DFT results

Crystal  Symmetry  Functional  Result
Pu2N2Te  I4/mmm  DFT (r2SCAN)  electrons per atom (filled shells, Te 5s) 1.6; band centre from the Fermi level (filled shells, Te 5s) -11.01 eV; electrons per atom (filled shells, Te 5p) 4.2; band centre from the Fermi level (filled shells, Te 5p) -2.47 eV
CrIrF6  R-3  r2SCAN+U  electron density of states mass 6.2 m_e; effective density of conduction states at 300 K 3.9e+20 per cm³; distance to the next conduction band of its spin 0.00 eV; distance to the conduction bottom of the other spin 0.28 eV; hole mass 7.8 m_e; hole density of states mass 4.3 m_e
Ra3Si6O9N4  P3  DFT (r2SCAN)  mean Bader charge (Ra) 1.68 e; mean Bader charge (Si) 3.26 e; mean Bader charge (O) -1.66 e; mean Bader charge (N) -2.41 e
RhMg8Ge2  C2/m  DFT (r2SCAN)  bulk modulus 57 GPa